Computed values

Task: estimate the DFT (LDA) result for InTlCl$_{6}$ (space group R$\bar{3}$) (remark: without LO-TO splitting).
Answer: highest optical phonon frequency at Γ 284 cm-1

Task: estimate the MACE-MPA-0 (machine-learned potential) result for Ti$_{2}$Rh$_{2}$In (space group P4/mbm) (remark: without LO-TO splitting).
Answer: highest optical phonon frequency at Γ 276 cm-1